Calculated properties

According to r²SCAN+rVV10 on rev-vdW-DF2 geometries, an ordered monolayer of the phosphonic acid C12H24F3O3P (R-PO(OH)2 → RPO3H* + H*, R = 12,12,12-trifluorododecyl, H* on a surface anion) on bare α-Al2O3(0001) (3.83 molecules per nm², 3 per cell) (remark: this kind of calculation missed its lab check; such changes were mostly too negative; includes a rearrangement of the surface) has a change in work function on coating (the step in the vacuum level, with no band bending) of 0.61 eV.
According to r²SCAN+rVV10 on rev-vdW-DF2 geometries, an ordered monolayer of the phosphonic acid C6H7O3P (R-PO(OH)2 → RPO3* + H2, R = phenyl) on bare (0001)-oriented cobalt surface (molecular coverage 3.81 nm⁻², 2 per periodic cell) (remark: this kind of calculation missed its lab check; such changes were mostly too negative) has a change in work function on coating of -1.41 eV.
At the optB88-vdW on rev-vdW-DF2 geometries level, an ordered monolayer of the aminosilane C16H37NSi (O-H* + R-SiMe2(NMe2) → O-SiMe2R* + HNMe2, R = dodecyl) on hydroxylated (0001) surface of α-quartz SiO2 (geminal silanols, 9.7 OH/nm²) (molecular coverage 2.44 nm⁻², 2 per periodic cell) (remark: this kind of calculation missed its lab check; such changes were mostly too negative) shows a change in work function on coating (the step in the vacuum level, with no band bending) of -0.98 eV.
At the BEEF-vdW on rev-vdW-DF2 geometries level, an ordered monolayer of the carboxylic acid C13H23F3O2 (R-COOH → RCOO* + ½ H2, R = 12,12,12-trifluorododecyl) on bare Ru(0001) (3.97 molecules per nm², 1 per cell) (remark: this kind of calculation missed its lab check; such changes were mostly too negative) shows a change in work function on coating of -0.43 eV.
At the optB88-vdW on rev-vdW-DF2 geometries level, an ordered monolayer of the carboxylic acid C7H6O2 (R-COOH → RCOO* + ½ H2, R = phenyl) on adsorbate-free TiN(100) (molecular coverage 4.48 nm⁻², 2 per periodic cell) (remark: this kind of calculation missed its lab check; such changes were mostly too negative; noisy by about 0.05 eV) shows a change in work function on coating of -0.16 eV.
At the BEEF-vdW on rev-vdW-DF2 geometries level, an ordered monolayer of the phosphonic acid C10H6F17O3P (R-PO(OH)2 → RPO3* + H2, R = 1H,1H,2H,2H-perfluorodecyl) on bare (110)-oriented molybdenum surface (molecular coverage 3.58 nm⁻², 1 per periodic cell) (remark: this kind of calculation missed its lab check; such changes were mostly too negative) shows a change in work function on coating of 0.10 eV.
According to optB88-vdW on rev-vdW-DF2 geometries, an ordered monolayer of the alcohol C18H38O (R-OH → RO* + H*, R = octadecyl, H* on a surface anion) on clean (-111) surface of monoclinic HfO2 (molecular coverage 2.29 nm⁻², 1 per periodic cell) (remark: this kind of calculation missed its lab check; such changes were mostly too negative) has a change in work function on coating (the step in the vacuum level, with no band bending) of -0.62 eV.
According to rev-vdW-DF2, an ordered monolayer of the thiol C4H10S (R-SH → RS* + ½ H2, R = butyl) on bare (100)-oriented copper surface (molecular coverage 5.26 nm⁻², 2 per periodic cell) (remark: this kind of calculation missed its lab check; without the metal adatoms that real thiolates bind; such changes were mostly too negative) has a change in work function on coating of -1.80 eV.
At the rev-vdW-DF2 level, an ordered monolayer of the thiol C12H26S (R-SH → RS* + H*, R = dodecyl, H* on a surface anion) on bare rutile TiO2(110) (molecular coverage 2.61 nm⁻², 1 per periodic cell) (remark: this kind of calculation missed its lab check; sensitive to the slab's thickness; such changes were mostly too negative) shows a change in work function on coating (the step in the vacuum level, with no band bending) of -0.75 eV.
At the BEEF-vdW on rev-vdW-DF2 geometries level, an ordered monolayer of the phosphonic acid C12H11O3P (R-PO(OH)2 → RPO3H* + H*, R = biphenyl-4-yl, H* on a surface anion) on clean (001) surface of monoclinic WO3 (molecular coverage 3.69 nm⁻², 2 per periodic cell) (remark: this kind of calculation missed its lab check; such changes were mostly too negative; protons moved, so the layer isn't quite the equation's product) shows a change in work function on coating (the step in the vacuum level, with no band bending) of -2.20 eV.
At the BEEF-vdW on rev-vdW-DF2 geometries level, an ordered monolayer of the alkyne C20H38 (R-C≡CH → RCC* + ½ H2, R = octadecyl) on bare (110)-oriented tungsten surface (molecular coverage 3.54 nm⁻², 1 per periodic cell) (remark: this kind of calculation missed its lab check; such changes were mostly too negative) shows a change in work function on coating of -0.98 eV.
At the rev-vdW-DF2 level, an ordered monolayer of the alcohol C10H5F17O (R-OH → RO* + H*, R = 1H,1H,2H,2H-perfluorodecyl, H* on a surface anion) on adsorbate-free Cu2O(111) (molecular coverage 3.23 nm⁻², 1 per periodic cell) (remark: this kind of calculation missed its lab check; such changes were mostly too negative; a non-stoichiometric surface may be more stable; protons moved, so the layer isn't quite the equation's product; includes a rearrangement of the surface) shows a change in work function on coating (the step in the vacuum level, with no band bending) of -0.51 eV.
According to r²SCAN+rVV10 on rev-vdW-DF2 geometries, an ordered monolayer of the thiol C8H18S (R-SH → RS* + H*, R = octyl, H* on a surface anion) on adsorbate-free AlN(10-10) (molecular coverage 2.59 nm⁻², 2 per periodic cell) (remark: this kind of calculation missed its lab check; such changes were mostly too negative) has a change in work function on coating (the step in the vacuum level, with no band bending) of -0.70 eV.
According to rev-vdW-DF2, an ordered monolayer of the alkyne C10H18 (Si-H* + R-C≡CH → Si-CH=CHR*, R = octyl) on Si(111) with every atop Si site capped by one H atom (molecular coverage 3.13 nm⁻², 2 per periodic cell) (remark: this kind of calculation missed its lab check; such changes were mostly too negative) has a change in work function on coating (the step in the vacuum level, with no band bending) of -0.91 eV.
According to BEEF-vdW on rev-vdW-DF2 geometries, an ordered monolayer of the alkene C13H26 (Ge-H* + R-CH=CH2 → Ge-CH2CH2R*, R = undecyl) on H:Ge(100)-(2×1) with one Ge–H bond per dimer atom (molecular coverage 3.13 nm⁻², 1 per periodic cell) (remark: this kind of calculation missed its lab check; such changes were mostly too negative) has a change in work function on coating (the step in the vacuum level, with no band bending) of -0.61 eV.
According to rev-vdW-DF2, an ordered monolayer of the alcohol C12H26O (R-OH → RO* + H*, R = dodecyl, H* on a surface anion) on clean (-111) surface of monoclinic ZrO2 (molecular coverage 2.25 nm⁻², 1 per periodic cell) (remark: this kind of calculation missed its lab check; such changes were mostly too negative) has a change in work function on coating (the step in the vacuum level, with no band bending) of -0.55 eV.